crystal & symmetry & case & functional & remark & electron effective mass m* [m0] \\
\hline
NaMg2AlSeS3 & Cm & +2% biaxial strain in the (010) plane & HSE06 & - & 0.27 \\
Cd$_2$Mg$_6$S$_5$Te$_3$ & P3m1, #156 & (0001) plane strained biaxially by -0.5% & TASK & - & 0.40 \\
Tl2FeSe2 & Ibam & - & r²SCAN+rVV10 & not the ground state & 0.95 \\
C$_6$H$_8$N$_2$O$_2$ & P2$_1$/c, #14 & at p = 8 GPa & r²SCAN+D3(BJ) & - & 2.06 \\